1. MgO (Fm3̄m, no. 225), oxygen-site vacancy, charge +1, spin 1/2, about Oh symmetry, nucleus: Mg with 5 O at 2.01 to 2.09 Å, with the most spin, mean of 6 alike: PBEsol on HSE06 geometries (remark: the isotropic part lacks core polarization) isotropic ²⁵Mg hyperfine coupling a -11.6 MHz, axial ²⁵Mg hyperfine coupling b (A∥ = a + 2b) -1.27 MHz